Calculated properties

(110) bcc Fe surface (space group Im3̄m, #229), 9.9 Å thick layer; MACE-MPA-0 (machine-learned potential); surface energy 2.34 J/m2 [observed: Fe (Im-3m): mean surface energy = 2.17 J/m²]
NiAl2 (space group Immm), (001) surface, 16.0 Å film; r2SCAN (remark: doubtful: it includes the strain energy of another functional's geometry); surface energy 1.83 J/m2
(100) CsTlP₂S₆ surface (space group Imm2, #44), 7.1 Å thick layer; MACE-MPA-0 (machine-learned potential); surface energy 0.08 J/m2
MnFeTe2 (space group P-3m1), (10-10) surface, 7.2 Å film; LDA (remark: doubtful: it includes the strain energy of another functional's geometry); surface energy 0.92 J/m2
(112̄0) Ta₂CAl surface (space group R3̄m, #166), 6.2 Å thick layer; PET-OMat-S (machine-learned potential); surface energy 2.46 J/m2
sodium cobalt tin oxide (Na₂CoSnO₄) (space group C2/m, #12), (010)-oriented surface, 4.7 Å thick layer; PBE; surface energy 0.93 J/m2
HgZnTe2 (space group P3m1), (11-20) surface, 4.5 Å film; SevenNet-l3i5 (machine-learned potential); surface energy 0.07 J/m2
Mn2Co (space group Fmmm), (001) surface, 18.0 Å film; MACE-MPA-0 (machine-learned potential); surface energy 2.93 J/m2